Calculated properties

ordered GaP0.5As0.5 [No. 156], [0001] axis strained uniaxially by +1.6% by DFT (LDA) -> hole mass (harmonic mean over directions) 0.165 m_e, energy relative to the unstrained cell 2.707 meV/atom, uniaxial stress, positive in tension 2.682 GPa
AsAlO3 [No. 160] by DFT-PBE -> hole mass (harmonic mean over directions) 1.446 m_e, shear modulus (Hill average) 43.80 GPa, Young's modulus (Hill average) 115.0 GPa, elastic constant C11 247.5 GPa, elastic constant C12 106.8 GPa
CdZnTe2 [P3m1], +1.6% biaxial strain in the (0001) plane by DFT-PBE -> hole mass (harmonic mean over directions) 0.166 m_e, energy relative to the unstrained cell 3.416 meV/atom, mean in-plane stress, positive in tension 1.091 GPa
Sc3GaAlN5 [No. 160] by DFT (LDA) -> hole mass (harmonic mean over directions) 0.653 m_e
cerussite (PbCO3), -1% (001) biaxial strain by DFT-PBE (remark: doubtful) -> hole mass (harmonic mean over directions) 2.945 m_e
Cu3NbSe3S [No. 160] by DFT-r2SCAN -> hole mass (harmonic mean over directions) 0.639 m_e
ZrPtS4 [No. 10], -4.5% (100) biaxial strain by LAK -> hole mass (harmonic mean over directions) 0.569 m_e
ZrCl4 [No. 13] by GLLB-SC (remark: doubtful) -> hole mass (harmonic mean over directions) 1.956 m_e